DFT results

With LAK, we obtain for tetragonal tantalum carbide (I4/mmm, #139) a theoretical band gap of 0.0 eV.